Sb at the Σ9 symmetric tilt boundary with GB plane (114) and tilt axis [11̄0] in bcc Mo, Mo substitutional site, 1.9 Å off the boundary plane, 1 solute/0.84 nm² / r2SCAN (remark: this method missed its lab check) / segregation energy relative to a substitutional site in bulk Mo (negative = favorable segregation) -0.68 eV